First-principles data

We ran isotropic Eliashberg theory in PBEsol on Pd7AuAs2 [I4/mmm, No. 139] and found that its superconducting transition temperature from isotropic Eliashberg theory is 0.0 K.
When SrSn2P2 [R-3m] is calculated with r2SCAN+rVV10 (remark: without scattering by electrons), the lattice thermal conductivity κ_a at room temperature from r2SCAN BTE calculations is 8.26 W/mK, the κ_L along b at room temperature (r2SCAN, phonon BTE) is 8.26 W/mK, the c-axis κ_lat at room temperature from first-principles Boltzmann transport (r²SCAN) is 4.75 W/mK, the isotopically pure average lattice thermal conductivity at room temperature (r2SCAN, BTE) is 7.62 W/mK and the κ_L along the highest-κ direction at room temperature (r2SCAN, BTE) is 8.26 W/mK.